DFT results

Formula, Symmetry, Case, Theory, Remark, Result
alpha-aluminum(III) oxide, R-3c, "C_{Al}-Y_{Al} associate, charge +2, spin 1/2, about C1 symmetry, nucleus: O with 4 Al at 1.88 to 2.05 Å, 2.34 Å from the atom with the most spin", DD-PBE0 on HSE06 geometries, -, isotropic ¹⁷O hyperfine coupling a -40.3 MHz; axial ¹⁷O hyperfine coupling b (A∥ = a + 2b) -36.5 MHz; quadrupole coupling eQVzz/h of ¹⁷O -1.70 MHz; net spin on the atom (in its Voronoi cell) 0.209 electrons
ferroelectric orthorhombic hafnium(IV) oxide, -, "point defect Mg_{Hf}, charge -1, spin 1/2, about C1 symmetry, nucleus: O with 3 Hf at 2.02 to 2.21 Å, 2.6 Å from the atom with the most spin", HSE06, this charge is never the stable one; the electron may be partly the host's own, isotropic ¹⁷O hyperfine coupling a -12.6 MHz; axial ¹⁷O hyperfine coupling b (A∥ = a + 2b) -11.6 MHz; quadrupole coupling eQVzz/h of ¹⁷O 1.98 MHz; field-gradient asymmetry η 0.58; net spin on the atom (in its Voronoi cell) 0.065 electrons; net s spin on the atom (in its PAW sphere) 0.002 electrons
baddeleyite (zirconium(IV) oxide), -, "point defect Pt_{Zr}, charge +2, spin 1, about C1 symmetry, nucleus: O with 1 Pt at 1.95 Å and 3 Zr at 2.27 to 2.65 Å, 3.02 Å from the atom with the most spin", HSE06, "a lower, rearranged state exists", isotropic ¹⁷O hyperfine coupling a -12.2 MHz; axial ¹⁷O hyperfine coupling b (A∥ = a + 2b) -21.8 MHz; quadrupole coupling eQVzz/h of ¹⁷O 6.72 MHz; field-gradient asymmetry η 0.45; net spin on the atom (in its Voronoi cell) 0.273 electrons; net s spin on the atom (in its PAW sphere) 0.005 electrons